Computed values

tetragonal tungsten disilicide (WSi₂) (I4/mmm), Rh diffusing by the vacancy mechanism, Si-site substitutional–vacancy pair, vacancy also on the Si site | r2SCAN | Bader charge of Rh (at the transition state): -0.90 e | magnetic moment of Rh (at the transition state): 0 μB | relaxation volume (at the transition state): 4.4 Å³ | shortest Rh-Si distance (at the transition state): 2.35 Å | shortest Rh-W distance (at the transition state): 2.62 Å
Rh_i in amorphous TiSi₂O₆, total charge +1, sample mean over the set of cells | r2SCAN (remark: a learned potential made the glass) | Bader charge of Rh (at the transition state of migration): 0.72 e | net spin moment (at the transition state of migration): 1 μB | distance from Rh to its nearest atom (at the transition state of migration): 2.12 Å | strain energy of the glass (at the transition state of migration): 0.81 eV
Rh_i in amorphous Ge₂As₃Se₅, total charge +1, sample mean over the set of cells | r2SCAN (remark: a learned potential made the glass) | Bader charge of Rh (at the transition state of migration): 0.01 e | net spin moment (at the transition state of migration): 0.0 μB | distance from Rh to its nearest atom (at the transition state of migration): 2.36 Å | strain energy of the glass (at the transition state of migration): 1.63 eV
IrSi (Pnma), Rh migration by the interstitial mechanism, axes b < a < c | r2SCAN | Bader charge of Rh (in the lowest state): -0.50 e | magnetic moment of Rh (in the lowest state): 0 μB | relaxation volume (in the lowest state): 19.3 Å³ | shortest Rh-Si distance (in the lowest state): 2.39 Å | shortest Rh-Ir distance (in the lowest state): 2.78 Å
Rh_i in amorphous LaAlO₃, total cell charge +3, mean over cells of the lowest-energy site | r2SCAN (remark: a learned potential made the glass) | Bader charge of Rh: 1.24 e | net spin moment: 1 μB
Rh_i in amorphous ZrSiO₄, total cell charge 0, mean over cells of the lowest-energy site | r2SCAN (remark: a learned potential made the glass) | Bader charge of Rh: 0.29 e | net spin moment: 1 μB
Rh_i in amorphous Zn₂SiO₄, total cell charge -1, mean over cells of the lowest-energy site | r2SCAN (remark: a learned potential made the glass) | Bader charge of Rh: -0.09 e | net spin moment: 0.0 μB
NbSi2 (P6222), Rh migration by the vacancy mechanism, on Si's site, paired with a vacancy of Si | r2SCAN | Bader charge of Rh (in the lowest state): -0.78 e | magnetic moment of Rh (in the lowest state): 0 μB | relaxation volume (in the lowest state): 0.1 Å³ | shortest Rh-Si distance (in the lowest state): 2.51 Å | shortest Rh-Nb distance (in the lowest state): 2.58 Å